| compound | case | method | remark | ¹⁷O QCC (C_Q) [MHz] |
|---|---|---|---|---|
| low-density amorphous InGaZnO4 (4.75 g/cm³) | O atom (bonded to 1 In and 2 Ga; 3.96 Å from the defect) at an O vacancy (charge +2; the missing O was bonded to 1 In, 1 Ga and 1 Zn; nearest metals Zn at 2.0 Å, In at 2.3 Å, Ga at 2.9 Å, Zn at 3.2 Å and Ga at 3.3 Å) | HSE06 on r2SCAN geometries | such values missed their lab check; a learned potential made the glass | 3.87 |